HSE06 predicts that rhombohedral Sc2InO in R-3m, no. 166 has a formation energy of -1.74 eV per atom.
SCAN+rVV10 gives monoclinic In2Sb2TeS3Se2 in Pm, no. 6 a mean electron effective mass of 0.20 electron masses.
PBEsol+D3(BJ) predicts that Cs3KAu2P2 in Pm has a formation energy of -0.47 eV per atom.
r2SCAN+rVV10 gives graphite (C) in P63/mmc, no. 194 (+1% uniaxial strain along [1-100]) a mean transverse strain of -0.034 %.
vdW-DF3-opt1 predicts that trigonal AuCuCoSn in P3m1, no. 156 has a volume of 16.8 Å³ per atom.
PBEsol gives tetragonal Mg4RhPd in P4/mmm, no. 123 (remark: without LO-TO splitting) a highest zone-center phonon frequency of 324 cm⁻¹.
PBEsol gives TaNb5As2P4 in Imm2 (-2% biaxial strain in the (001) plane) a volume of 15.7 Å³ per atom.
HSE03 predicts that MgScTiCSn in Pmmm (+2.25% uniaxial strain along [010]) has a lowest optical phonon at the zone centre (negative if imaginary) of 121.0 cm⁻¹.
r2SCAN predicts that orthorhombic Li3TaSe2Te2 in Cmm2, no. 35 (remark: doubtful) has a mean electron effective mass of 1.41 electron masses.
LDA gives orthorhombic VAl in Pmma, no. 51 (remark: doubtful: it includes the strain energy of another functional's geometry) an energy relative to the Cmmm structure of 14.56 meV/atom.
PET-OMat-S (machine-learned potential) gives rhombohedral TiW4 in R-3m, no. 166 (remark: without LO-TO splitting) a highest zone-center phonon frequency of 277 cm⁻¹.
r2SCAN+SOC predicts that orthorhombic Sr2PdPtPb6 in Amm2, no. 38 has a density of states within about 0.2 eV of the Fermi level of 0.351 states/eV per atom.